Calculated properties

Q: What does r2SCAN on HSE06 geometries give for rhenium substituting for silicon (Re_Si) in α-quartz SiO2 (P3_221, no. 154) (charge +1, spin 1, about C2 symmetry)?
A: The net unpaired spin on all oxygen atoms combined is 0.64 electrons, the net unpaired spin on all rhenium atoms combined is 1.33 electrons and the net unpaired spin on all silicon atoms combined is 0.04 electrons.

Task: estimate the hybrid DFT (HSE06) result for vanadium substituting for yttrium in bixbyite Y2O3 (charge -1, spin 3/2, on the Y site with 6 O at a mean 2.28 Å, about S6 symmetry).
Answer: net unpaired spin on all oxygen atoms combined 0.21 electrons, net unpaired spin on all vanadium atoms combined 2.77 electrons and net unpaired spin on all yttrium atoms combined 0.02 electrons